Calculated properties

| Compound | Symmetry | System | measured | Method | Remark | Result |
|---|---|---|---|---|---|---|
| Mg7Pt8Zn2Ge8 | R3m | - | - | r²SCAN | - | net moment 0.00 μB per atom |
| cubic ordered PbTe0.75S0.25 | Pm-3m | - | - | r²SCAN+rVV10 | - | volume 32.4 Å³ per atom |
| La2N | R-3m | - | - | r²SCAN | - | largest atomic moment 0.09 μB; magnetisation 0.11 T; size of the spin polarisation at Fermi level 28 % |
| rhombohedral SrSn3As4 | R-3m | - | - | r²SCAN+rVV10 | - | net moment 0.00 μB per atom |
| hexagonal LiZnSb | P63mc | - | - | HSE06 | - | energy of formation -0.46 eV per atom |
| NbSeI | F-43m | - | - | r²SCAN | - | hole mass in the heaviest direction 13.25 mₑ; holes' distance to the next band at their edge 0.21 eV; electrons' least distance to the next band, among the states near their edge 0.18 eV; holes' least distance to the next band, among the states near their edge 0.00 eV |
| tetragonal LiCu2P2 | I4/mmm | - | - | r²SCAN | - | logarithmic mean energy of the phonons that couple 18.8 meV; product of λ and the phonons' mean square energy in r2SCAN 146 meV² |
| tetragonal SrIr2Si2 | I4/mmm | - | - | r²SCAN | - | resistivity at 300 K of a square wire 8 nm wide in r2SCAN 26.4 μΩ cm |
| tetragonal LaGaSi | I41md | - | - | r²SCAN | - | resistivity at 300 K 62.2 μΩ cm |
| monoclinic NaBeP | C2/m | - | - | HSE06 | - | calculated band gap 2.20 eV |
| Ca3AuN | Pm-3m | - | - | r²SCAN | - | energy of formation -0.84 eV per atom |
| tetragonal Ca2AuPb | P4/mmm | - | - | phonons alone in r²SCAN, at 300 K | - | mean free path of electrons at 300 K in r2SCAN 8.9 nm |
| rhombohedral Cd2P2Se6 | R-3 | - | - | r²SCAN+rVV10 with independent particles and HSE06's gap, at 589 nm | - | birefringence at 589 nm, if that lies below the direct gap 0.414; refractive index at 589 nm, if that lies below the direct gap 2.94 |
| Ta7Ga | P4/mmm | - | - | r²SCAN | - | density 15.80 g/cm³; cohesive energy 7.42 eV/atom; states at Fermi level 0.823 per eV per atom |
| monoclinic Sn2SiS4 | P21 | - | Sn2SiS4 (monoclinic, P21/c): density = 3.869 g/cm³ (X-ray density) | r²SCAN+rVV10 | - | density 3.83 g/cm³; energy above competing phases 11 meV/atom; cohesive energy 4.05 eV/atom |
| rhombohedral Li3TlCl6 | R3 | - | - | r²SCAN+rVV10 | - | calculated band gap 2.75 eV |
| TbTaRu2 | Fm-3m | temperature: 300, doping: 20 | - | r²SCAN | 4f levels left out | conductivity mass with 10²⁰ electrons per cm³ at 300 K 0.13 mₑ; complexity factor with 10²⁰ electrons per cm³ at 300 K 24.6; conductivity mass with 10²⁰ holes per cm³ at 300 K 0.18 mₑ; complexity factor with 10²⁰ holes per cm³ at 300 K 21.4 |
| trigonal La2SbCl2 | P-3m1 | - | - | r²SCAN+rVV10 | - | volume 30.1 Å³ per atom |
| tetragonal Ti2Nb8Cu | I4/mmm | - | - | r²SCAN with the coupling to phonons | - | Sommerfeld coefficient γ in r2SCAN 72.09 mJ/(mol K²) |
| orthorhombic Ba3SrB8S16 | P222 | - | - | Boltzmann equation in r²SCAN | - | share of the lattice thermal conductivity that is tunnelling between modes at 300 K by the Boltzmann equation in r2SCAN 3 %; mean lattice thermal conductivity at 300 K by the Boltzmann equation in r2SCAN 6.59 W/(m K); mean width of the phonons, as a share of their frequency, in r2SCAN at 300 K 1.5 % |
| hexagonal NbAlB2 | P-6m2 | - | - | r²SCAN | - | density 5.35 g/cm³; cohesive energy 6.01 eV/atom; states at Fermi level 0.14 per eV per atom |
| tetragonal CdInGaTe4 | I-4 | - | - | GW (G₀W₀@r²SCAN) | - | calculated band gap 2.03 eV |
| hexagonal La3CuSiSe7 | P63 | - | - | Boltzmann equation in r²SCAN+rVV10 | - | mean lattice thermal conductivity at 300 K by the Boltzmann equation in r2SCAN 1.88 W/(m K); lattice thermal conductivity in its worst direction at 300 K by the Boltzmann equation in r2SCAN 1.72 W/(m K); share of the lattice thermal conductivity that is tunnelling between modes in r2SCAN with dispersion forces at 300 K 8 %; mean width of the phonons, as a share of their frequency, in r2SCAN with dispersion forces at 300 K 1.5 %; ratio of the best direction's lattice thermal conductivity to the worst's at 300 K by the Boltzmann equation in r2SCAN 1.27 |
| NiCuAu2 | Fm-3m | - | - | r²SCAN | - | energy of formation 0.04 eV per atom |